Computed values

According to harmonic transition-state theory on RPBE//rev-vdW-DF2, CH3OH(ads) → CH3O(ads) + H(ads) on the Ru(0001) surface has a log10 of the forward rate constant in s⁻¹ at 200 °C of 6.0, a log10 of the forward rate constant in s⁻¹ at 300 °C of 7.2, a log10 of the forward rate constant in s⁻¹ at 400 °C of 8.0, a common logarithm of the rate constant of the back reaction in s⁻¹ per site, at 300 °C and unit coverages of 2.9 and a log₁₀ of the surface reaction probability per collision from the gas phase at 300 °C of -8.3.

According to harmonic transition-state theory on rev-vdW-DF2, the reaction Mo(CH2CHCH2)* + O* → Mo* + CH2CH(CH2)O* on Mo(110) (remark: this method missed its lab check on barriers; only an estimate, as no saddle converged) has a base-10 logarithm of the per-site forward rate constant in s⁻¹ at 200 °C and unit coverages of -8.5, a base-10 logarithm of the per-site forward rate constant in s⁻¹ at 300 °C and unit coverages of -4.7, a base-10 logarithm of the per-site forward rate constant in s⁻¹ at 400 °C and unit coverages of -2.0 and a common logarithm of the rate constant of the back reaction in s⁻¹ per site, at 300 °C and unit coverages of 11.6.